We ran r²SCAN+rVV10 on a surface W atom (bonded to 10 W, and to Al of the adsorbate; level with the adsorbate-free surface's top heavy atom; one of 2 alike) beside reacted AlMe2(OiPr) (split into C4H10AlO (on W) and CH3 (on W)) on uncovered (110) face of tungsten (θ = 0.88 nm⁻²) (remark: other products may be lower) and found that its length of the shortest tungsten–tungsten bond is 2.68 Å, its maximum W–W bond length is 3.24 Å and its distance from surface W to the bonded Al atom of the adsorbate is 2.68 Å.